Computed values

compound	symmetry	system	functional	result	measured
Br15 La2 Tl3	No. 155	-	DFT-r2SCAN	density 2.70 g/cm³; energy above competing phases 53 meV/atom; cohesive energy 2.93 eV/atom	-
K3HS	P21/m	-	r2SCAN+rVV10	density 1.72 g/cm³; energy above competing phases 53 meV/atom; cohesive energy 2.47 eV/atom	-
Hg3Al2Cl8	P-1	-	r2SCAN+D4	density 4.07 g/cm³; energy above competing phases 16 meV/atom	-
WOsSi	F-43m	-	rev-vdW-DF2	density 13.34 g/cm³; energy above competing phases 144 meV/atom	-
Cu3 Li2 P1 Si1	No. 63	-	DFT-r2SCAN	density 4.45 g/cm³; energy above competing phases 147 meV/atom; cohesive energy 3.51 eV/atom; states at Fermi level 0.29 per eV per atom	-
In2 Nb1 S2	No. 160	-	DFT-r2SCAN	density 5.78 g/cm³; energy above competing phases -5 meV/atom; cohesive energy 4.27 eV/atom; states at Fermi level 0.25 per eV per atom	-
Al1 F6 Rb1 Zn1	No. 74	-	DFT-r2SCAN	density 3.85 g/cm³; energy above competing phases -15 meV/atom; cohesive energy 4.55 eV/atom	-
Cs9 Gd1 Te6	No. 8	-	DFT-PBE	density 3.49 g/cm³; energy above competing phases 40 meV/atom; cohesive energy 2.63 eV/atom	-
Cu1 S2 V1	No. 157	-	DFT-r2SCAN	density 4.55 g/cm³; energy above competing phases 99 meV/atom; cohesive energy 4.45 eV/atom	-
Ba2 Ni2 O5	No. 141	-	DFT-PBEsol	density 5.84 g/cm³	-
RbSnI3 (rubidium tin triiodide)	No. 62	-	DFT-r2SCAN	density 4.33 g/cm³; energy above competing phases 8 meV/atom; cohesive energy 2.58 eV/atom	-
Cs3 F4 S2 Sb1	No. 8	-	r2SCAN+rVV10	density 3.99 g/cm³; cohesive energy 3.62 eV/atom	-
HoOF (holmium oxide fluoride)	No. 186	-	r2SCAN+rVV10	density 8.88 g/cm³	HoOF (phase not stated): density = 8.4 g/cm³
F6 Na1 Rb2 Sb1	No. 225	-	DFT-r2SCAN	density 4.08 g/cm³; energy above competing phases 73 meV/atom; cohesive energy 3.82 eV/atom	-
Y2BeO4	Pnma	-	DFT-r2SCAN	density 4.68 g/cm³; energy above competing phases 84 meV/atom; cohesive energy 6.88 eV/atom	-
H1 P1 Sr2	No. 166	-	DFT-r2SCAN	density 3.23 g/cm³; energy above competing phases 105 meV/atom; cohesive energy 3.29 eV/atom	-
Cl1 F2 Mo1	No. 74	-	DFT-r2SCAN	density 4.26 g/cm³; energy above competing phases 63 meV/atom; cohesive energy 4.24 eV/atom	-
Mn2 Ni1 Se3	No. 193	-	DFT-r2SCAN	density 5.98 g/cm³; energy above competing phases 69 meV/atom; cohesive energy 3.79 eV/atom	-
C7 Ca3 Lu2	No. 139	-	DFT-r2SCAN	density 5.20 g/cm³; cohesive energy 5.89 eV/atom	-
Fe11Al5O24	P1	-	DFT-r2SCAN	density 4.63 g/cm³; energy above competing phases 52 meV/atom; cohesive energy 5.58 eV/atom	-
F5 Lu1 Rb2	No. 63	non-spin-polarized	DFT-PBE	density 4.72 g/cm³; cohesive energy 4.85 eV/atom	-
Co2 K3 O5	No. 1	-	r2SCAN+U	density 3.10 g/cm³; energy above competing phases 24 meV/atom	-
K2O2 (dipotassium peroxide)	No. 64	-	DFT-r2SCAN	density 2.44 g/cm³; cohesive energy 3.03 eV/atom	density = 2.4 g/cm³
BaMg(SO4)2	C2/m	-	DFT-PBE	density 3.34 g/cm³; energy above competing phases -8 meV/atom; cohesive energy 4.96 eV/atom	-